First-principles data

rutile TiO2 with 2 In for Ti and 2 Ta for Ti in 8 formula units, lowest arrangement found, stress-free, space group Ima2
functional: r2SCAN+rVV10
remark: not checked against measurements
greatest distance of any O atom from its ideal site: 0.16 angstrom

the aqueous cleavage of the Si-O bond of Si(OH)3-OTi(OH)3 (a cluster model of a silicate of Ti) by HF with H3O⁺, 3 further explicit waters, etchant at 1 mol/L, its parts already together, associative path
functional: ωB97M-V/SMD//B3LYP-D4
remark: this method missed its lab check; the metal has fewer neighbors than in many solids, so may react far more easily than its film; the metal may hold too few waters; forms with a further bridge, which can be much lower, were left out
gas-phase electronic energy term in the Gibbs free energy barrier ΔG‡ at 25 °C: -126.1 kJ mol⁻¹
ΔΔG‡_solv (continuum model, 25 °C): 90.0 kJ mol⁻¹
vibrational zero-point term in the activation Gibbs energy at T = 25 °C: 18.9 kJ mol⁻¹
thermal enthalpy term ΔH‡_therm of the Gibbs energy of activation at 25 °C: -3.9 kJ mol⁻¹
ΔG‡ − ΔH‡ at 25 °C (entropic term, −TΔS‡): 64.1 kJ mol⁻¹